When ordered Mg$_{0.4}$Cd$_{0.4}$Zn$_{0.2}$S [Imm2] is calculated with vdW-DF2, the m$_h$* (harmonic average over directions) is 0.539 m_e.